DFT results

crystal, symmetry, method, DOS near E_F (about ±0.4 eV) [states/eV per atom]
TiNb3S8, "P-3m1, trigonal", HSE06+D3(BJ), 0.338